DFT results

compound, symmetry, system, method, phonon frequency below which 50% of the heat is carried [cm^-1], phonon frequency below which 90% of the heat is carried [cm^-1]
Bi6TeO12, "R-3, No. 148", at 600 K, r2SCAN+rVV10, 39, 144
Zn2MgF6, "P-31m, No. 162", at 600 K, r²SCAN, 74, 271
CdIn2Se4, P-42m, at 300 K, r2SCAN+rVV10, 34, 66
Mg14ZnMnO16, Pmmm, at 600 K, r2SCAN+U, 70, 321
ThGeO4, I41/amd, at 600 K, r²SCAN, 58, 179
Ta2Pt3S8, Pbam, at 600 K, r²SCAN, 48, 132
ZnYSbO, "P4/nmm, No. 129", at 300 K, r²SCAN, 51, 373
Am4OBr6, "P63mc, No. 186", at 300 K, r2SCAN+rVV10, 17, 59
lacroixite (NaAlPO4F), -, at 300 K, r²SCAN, 133, 413
FeSi-type OsSi, P213, at 600 K, r²SCAN, 74, 161
orthorhombic CaZrO3, Pnma, at 600 K, r²SCAN, 79, 302
HgSbP, P3m1, at 300 K, r2SCAN+rVV10, 41, 216